Computed values

GGA-PBEsol gives RhPdZn2 [P4/mmm] a V/N of 13.4 Å³/atom. GGA-PBEsol gives AlPdMg$_4$ [#97] a V/N of 19.4 Å³/atom. CHGNet 0.3.0 (machine-learned potential) gives cubic perovskite OsBaO$_3$ (P = 16 GPa) a V/N of 12.5 Å³/atom. PBE0 gives chalcopyrite CuBSe2 [I-42d] a V/N of 17.0 Å³/atom. r²SCAN gives InHgNO [#26] a V/N of 16.7 Å³/atom. SevenNet-l3i5 (machine-learned potential) gives Pt2Cu3 [R-3m] (-1.2% biaxial strain in the (0001) plane) a V/N of 13.4 Å³/atom. GGA-PBEsol predicts that SnSi$_2$CGe$_2$ [#44] has a V/N of 19.0 Å³/atom. r²SCAN gives NiSrTeO$_6$ [#149] (+2.4% biaxial strain parallel to (0001)) a V/N of 13.5 Å³/atom. HSE predicts that V2Mn [I4/mmm] (-0.5% biaxial strain in the (110) plane) has a V/N of 11.9 Å³/atom. r²SCAN gives Ir$_2$EuGe$_2$ [#139] a V/N of 18.4 Å³/atom. r²SCAN gives InZrMg$_2$ [#12] a V/N of 21.4 Å³/atom. HSE predicts that A15 SnMo$_3$ (+0.8% biaxial strain parallel to (110)) has a V/N of 16.4 Å³/atom. PET-OMAD-S (machine-learned potential) gives CdAuCuGeTe$_4$ [#82] a V/N of 29.5 Å³/atom. GGA-PBEsol gives AlIn$_2$NAs$_2$ [#8] a V/N of 21.3 Å³/atom. r²SCAN gives MnRu [#166] (remark: not the ground state; doubtful) a V/N of 12.2 Å³/atom. rigid-ion Morse (force field) gives Sr2GeO4 [Fddd] a V/N of 16.6 Å³/atom.